Simulation summary

PBEsol on HSE06 geometries gives interstitial H (charge 0; spin moment 1 μB; 0.2 Å into the Si from the Si/SiO2 interface at the channel's upper face; nearest its centre are H at 0.0 Å, Si at 1.5 Å and Si at 2.4 Å) in a stack of HfO2 on SiO2/Si(001) (remark: atoms' shifts narrowly missed their lab check; one small model of the interface) an initial-state contribution to the defect-induced Si 2p binding-energy shift of an atom 1.5 Å from the defect's center of -0.27 eV, an initial-state contribution to the defect-induced Si 2p binding-energy shift of an atom 2.4 Å from the defect's center of -0.14 eV, an initial-state contribution to the defect-induced O 1s binding-energy shift of an atom 2.4 Å from the defect's center of -0.22 eV, an initial-state contribution to the defect-induced O 1s binding-energy shift of an atom 2.6 Å from the defect's center of 0.10 eV, an initial-state Si 2p BE shift due to the defect for the atom with the lower of 2 distinct values 3.3 Å from its center of -0.03 eV and an initial-state Si 2p core-electron binding energy shift (ΔCEBE) induced by the defect on one atom lying 3.3 Å from its centre, the higher in value of 2 classes at that radius of 0.06 eV.
PBEsol on HSE06 geometries gives interstitial H (charge -1; 8.2 Å into the Si from the interface; nearest its centre are H at 0.0 Å, Si at 1.7 Å and Si at 2.4 Å) in a stack of SiO2-covered Si(110) (remark: atoms' shifts narrowly missed their lab check; one small model of the interface) a defect-induced initial-state Si 2p binding-energy shift averaged over 5 atoms 4.4 Å from the defect center of -0.25 eV.